Calculations on Sc2ZrTiP4 [P2/m] with DFT-r2SCAN yield an ε″ (interband, 0.5 eV) of 18, an ε″ (interband, 0.75 eV) of 13, an ε″ (interband, 1 eV) of 12, an ε″ (interband, 1.25 eV) of 11, an ε″ (interband, 1.5 eV) of 11 and an ε″ (interband, 2 eV) of 11. Calculations on ScNi3Ge2 [P63/mmc] with DFT-r2SCAN yield an ε″ (interband, 3 eV) of 11 and an ε″ (interband, 5 eV) of 8.1. With DFT-r2SCAN, we obtain for Ta4Ir5Al [Pmmm] an ε″ (interband, 3 eV) of 23 and an ε″ (interband, 5 eV) of 14. With DFT-r2SCAN, we obtain for HfCu4Zn5 [P4/mmm] an ε″ (interband, 3 eV) of 10 and an ε″ (interband, 5 eV) of 6.4. With DFT-r2SCAN, we obtain for LaAg2Au2 [I4/mmm] an ε″ (interband, 0.5 eV) of 92, an ε″ (interband, 0.75 eV) of 54, an ε″ (interband, 1 eV) of 34, an ε″ (interband, 1.25 eV) of 17, an ε″ (interband, 1.5 eV) of 11 and an ε″ (interband, 2 eV) of 13. With DFT-r2SCAN, we obtain for Ag2Au5Zn5 [C2/m] an ε″ (interband, 0.5 eV) of 119, an ε″ (interband, 0.75 eV) of 56, an ε″ (interband, 1 eV) of 29, an ε″ (interband, 1.25 eV) of 15, an ε″ (interband, 1.5 eV) of 10 and an ε″ (interband, 2 eV) of 11. Calculations on MgZr4C2Bi [P-6m2] with DFT-r2SCAN yield an ε″ (interband, 0.5 eV) of 54, an ε″ (interband, 0.75 eV) of 36, an ε″ (interband, 1 eV) of 29, an ε″ (interband, 1.25 eV) of 28, an ε″ (interband, 1.5 eV) of 19 and an ε″ (interband, 2 eV) of 15. Calculations on Li4AgGaAl2 [P-4m2] with DFT-r2SCAN yield an ε″ (interband, 0.5 eV) of 64, an ε″ (interband, 0.75 eV) of 33, an ε″ (interband, 1 eV) of 18, an ε″ (interband, 1.25 eV) of 14, an ε″ (interband, 1.5 eV) of 8.3 and an ε″ (interband, 2 eV) of 7.7. With DFT-r2SCAN, we obtain for La2CuAg3 [Fmmm] an ε″ (interband, 3 eV) of 6.4 and an ε″ (interband, 5 eV) of 4.2. Calculations on La7Sn3N2 [Cmmm] with DFT-r2SCAN yield an ε″ (interband, 3 eV) of 11 and an ε″ (interband, 5 eV) of 7.8. Calculations on Cu3AgAl2 [C2/c] with DFT-r2SCAN yield an ε″ (interband, 0.5 eV) of 112, an ε″ (interband, 0.75 eV) of 69, an ε″ (interband, 1 eV) of 33, an ε″ (interband, 1.25 eV) of 15, an ε″ (interband, 1.5 eV) of 15 and an ε″ (interband, 2 eV) of 18. With DFT-r2SCAN, we obtain for V5Mo4Al [P4/mmm] an ε″ (interband, 3 eV) of 22 and an ε″ (interband, 5 eV) of 14. With DFT-r2SCAN, we obtain for Y3CS2 [Immm] an ε″ (interband, 3 eV) of 5.2 and an ε″ (interband, 5 eV) of 6.0. Calculations on TmBe13 [Fm-3c] with DFT-r2SCAN yield an ε″ (interband, 0.5 eV) of 55, an ε″ (interband, 0.75 eV) of 19, an ε″ (interband, 1 eV) of 13, an ε″ (interband, 1.25 eV) of 15, an ε″ (interband, 1.5 eV) of 14 and an ε″ (interband, 2 eV) of 17. With DFT-r2SCAN, we obtain for SrCaPd4 [F-43m] an ε″ (interband, 3 eV) of 10 and an ε″ (interband, 5 eV) of 4.7. With DFT-r2SCAN, we obtain for Y8GeSe4S3 [R-3m] an ε″ (interband, 0.5 eV) of 43, an ε″ (interband, 0.75 eV) of 15, an ε″ (interband, 1 eV) of 20, an ε″ (interband, 1.25 eV) of 9.4, an ε″ (interband, 1.5 eV) of 6.0 and an ε″ (interband, 2 eV) of 3.4. Calculations on Nb2PdTe6 [C2/m] with r2SCAN+rVV10 yield an ε″ (interband, 3 eV) of 13 and an ε″ (interband, 5 eV) of 8.1. With r2SCAN+rVV10, we obtain for Sr4NTe2 [I4/mmm] an ε″ (interband, 0.5 eV) of 19, an ε″ (interband, 0.75 eV) of 11, an ε″ (interband, 1 eV) of 3.5, an ε″ (interband, 1.25 eV) of 1.8, an ε″ (interband, 1.5 eV) of 1.2 and an ε″ (interband, 2 eV) of 0.53. With DFT-r2SCAN, we obtain for Ti4CuAlN2 [P-6m2] an ε″ (interband, 0.5 eV) of 40, an ε″ (interband, 0.75 eV) of 36, an ε″ (interband, 1 eV) of 47, an ε″ (interband, 1.25 eV) of 37, an ε″ (interband, 1.5 eV) of 19 and an ε″ (interband, 2 eV) of 16. Calculations on Ti3Ni12Sn [P4/mmm] with DFT-r2SCAN yield an ε″ (interband, 3 eV) of 19 and an ε″ (interband, 5 eV) of 6.9. Calculations on Ba3Nb2O7 [I4/mmm] with DFT-r2SCAN yield an ε″ (interband, 3 eV) of 0.56 and an ε″ (interband, 5 eV) of 3.0. With r2SCAN+rVV10, we obtain for La2PbSb [Cmcm] an ε″ (interband, 0.5 eV) of 18, an ε″ (interband, 0.75 eV) of 17, an ε″ (interband, 1 eV) of 15, an ε″ (interband, 1.25 eV) of 13, an ε″ (interband, 1.5 eV) of 11 and an ε″ (interband, 2 eV) of 14. With DFT-r2SCAN, we obtain for Zr2PbC MAX phase an ε″ (interband, 3 eV) of 14 and an ε″ (interband, 5 eV) of 9.9. Calculations on Sr3Rh2Bi4 [C2/m] with r2SCAN+rVV10 yield an ε″ (interband, 0.5 eV) of 34, an ε″ (interband, 0.75 eV) of 33, an ε″ (interband, 1 eV) of 29, an ε″ (interband, 1.25 eV) of 24, an ε″ (interband, 1.5 eV) of 19 and an ε″ (interband, 2 eV) of 13. With DFT-r2SCAN, we obtain for LaNiRhAl2 [P4/nmm] an ε″ (interband, 0.5 eV) of 68, an ε″ (interband, 0.75 eV) of 58, an ε″ (interband, 1 eV) of 43, an ε″ (interband, 1.25 eV) of 28, an ε″ (interband, 1.5 eV) of 23 and an ε″ (interband, 2 eV) of 20. With DFT-r2SCAN, we obtain for WPd5Ag2 [I4/mmm] an ε″ (interband, 3 eV) of 19 and an ε″ (interband, 5 eV) of 5.6. Calculations on FeNiRuAl [F-43m] with DFT-r2SCAN yield an ε″ (interband, 0.5 eV) of 28, an ε″ (interband, 0.75 eV) of 21, an ε″ (interband, 1 eV) of 12, an ε″ (interband, 1.25 eV) of 14, an ε″ (interband, 1.5 eV) of 22 and an ε″ (interband, 2 eV) of 27. Calculations on Pt5Au [C2/m] with DFT-r2SCAN yield an ε″ (interband, 0.5 eV) of 163, an ε″ (interband, 0.75 eV) of 82, an ε″ (interband, 1 eV) of 52, an ε″ (interband, 1.25 eV) of 35, an ε″ (interband, 1.5 eV) of 28 and an ε″ (interband, 2 eV) of 19. With DFT-r2SCAN, we obtain for YScNi2B2C2 [P4mm] an ε″ (interband, 3 eV) of 11 and an ε″ (interband, 5 eV) of 6.3. With DFT-r2SCAN, we obtain for La3Pt8Ge [R3m] an ε″ (interband, 3 eV) of 16 and an ε″ (interband, 5 eV) of 9.3. Calculations on BiMgO3 [Pnma] with DFT-r2SCAN yield an ε″ (interband, 0.5 eV) of 24, an ε″ (interband, 0.75 eV) of 7.2, an ε″ (interband, 1 eV) of 0.71, an ε″ (interband, 1.25 eV) of 0.15, an ε″ (interband, 1.5 eV) of 0.15 and an ε″ (interband, 2 eV) of 2.2. With DFT-r2SCAN, we obtain for Sc4MnPt5 [P4/mmm] an ε″ (interband, 3 eV) of 4.1 and an ε″ (interband, 5 eV) of 17.